1. non-crystalline InGaZnO4 formed by cooling at 270 kelvin per picosecond, Zn atom (bonded to 5 O at 1.94 to 2.31 Å), non-defective cell, melt-quench realization 8: HSE06 on r2SCAN geometries (remark: such values missed their lab check; a learned potential made the glass; the sign means little, as η is near 1) ⁶⁷Zn quadrupolar coupling constant C_Q -19.5 MHz
2. amorphous indium gallium zinc oxide with an atomic ratio of In:Ga:Zn = 1:1:2, Zn atom (bonded to 5 O and 1 H; to 5 O without the defect; 1.86 Å from the defect) at interstitial H (charge -1; as H on metal; nearest metals Zn at 1.7 Å, Zn at 1.9 Å, In at 2.2 Å, Zn at 2.7 Å and Ga at 3.5 Å): r2SCAN (remark: such values missed their lab check; a learned potential made the glass; usually not the lowest form at this charge) ⁶⁷Zn quadrupolar coupling constant C_Q 21.3 MHz, EFG asymmetry parameter η 0.82